{"formula": "Y2Ni2Ge", "sg": "Immm", "case": "(100) surface, 8.2 Å film", "xc": "r2SCAN+rVV10", "mean density of states in a window of roughly ±0.2 eV centred on EF [states/eV per atom]": 0.680}
{"formula": "Ge1 Pt2 Si1", "case": "(100) slab, t_film ≈ 8 Å, surface ∥ parent {110}_tet, Ti replacing the outermost Ge", "xc": "PBE", "mean density of states in a window of roughly ±0.2 eV centred on EF [states/eV per atom]": 0.497}
{"formula": "Ta1 V1", "sg": "Cmmm", "case": "(100)-oriented surface, 9.7 Å thick film", "xc": "PBE", "mean density of states in a window of roughly ±0.2 eV centred on EF [states/eV per atom]": 1.079}
{"formula": "Ag1 Pd2 Sn2", "sg": "P3m1", "case": "(11-20)-oriented surface, 8.9 Å thick film", "xc": "r2SCAN", "remark": "doubtful", "mean density of states in a window of roughly ±0.2 eV centred on EF [states/eV per atom]": 0.347}
{"formula": "Cu", "case": "(111) slab, ~10 Å thick", "xc": "PBEsol", "mean density of states in a window of roughly ±0.2 eV centred on EF [states/eV per atom]": 0.316}
{"formula": "B20 NiSi", "sg": "P2_13", "xc": "PBE", "mean density of states in a window of roughly ±0.2 eV centred on EF [states/eV per atom]": 0.344}
{"formula": "Cr1 N3 Ti1 Zr1", "sg": "Imm2", "case": "(010)-oriented surface, 8.8 Å thick film", "xc": "PBEsol", "mean density of states in a window of roughly ±0.2 eV centred on EF [states/eV per atom]": 0.325, "spin polarisation near the Fermi level [%]": -46.39, "maximum local spin moment [μB]": 2.901}
{"formula": "C1 Si1", "sg": "P6_3/mmc", "case": "(10-10)-oriented surface, 5.0 Å thick film", "xc": "LDA", "mean density of states in a window of roughly ±0.2 eV centred on EF [states/eV per atom]": 0.173}